DFT results

We ran PBE+D3(BJ) on ordered InSe₀.₇₅S₀.₂₅ (No. 156) and found that its calculated band gap is 0.47 eV.